Within r2SCAN+rVV10, TlSnF3 [P21] is found to have a heat of formation of -2.24 eV/atom.